DFT results

Crystal & Space group & Theory & Remark & Energy of mixing ΔE$_{mix}$ (reference states: PbSnSeTe and PbSnSTe, both in space group P2/m) [meV/atom] \\
\hline
Pb2Sn2SeSTe2 & P2/m & DFT (PBEsol) & doubtful: the cell and its end members may not have kept one structure & 5.655 \\